Simulation summary

We ran PBEsol on r²SCAN+rVV10 geometries on a short-circuited Ti(0001)/Hf0.5Zr0.5O2(001)/Ti(0001) capacitor with a polar Pca2_1 film (8 cation planes thick, ordered alloy, hcp Ti strained to fit the film, abrupt single-domain model, polarization counted from cubic fluorite, polarized from bottom to top, with one O moved from the film's outermost layer into the electrode at the bottom interface, one per 79 Å², neutral cell) (remark: the same calculation in r2SCAN+rVV10 missed its lab check; the film became distorted at an interface) and found that its energy to move that O into the electrode is 0.02 eV.